Calculated properties

## tetragonal MgWRh2 (P4/mmm, no. 123)
r2SCAN meta-GGA results
W_adh with Mg(0001) (DFT, r²SCAN): 3.15 J/m²

## Sc3SnO (Pm-3m), partner: Mg(0001), face: (1 1 1)
r2SCAN meta-GGA results
W_adh with Mg(0001) (DFT, r²SCAN): 1.69 J/m²
r2SCAN wetting ratio with Mg(0001): 1.383